crystal	case	theory	remark	percentage of sites with q = +2 as the lowest-energy charge state [%]	percentage of sites with q = 0 as the lowest-energy charge state [%]
oxygen vacancy in 5:1:6 amorphous In-Ga-Zn oxide (In:Ga:Zn cation ratio)	sample of 26 electron-trapping sites, Fermi energy at the conduction band edge	r²SCAN	a learned potential made the glass; not checked against measurements	88	12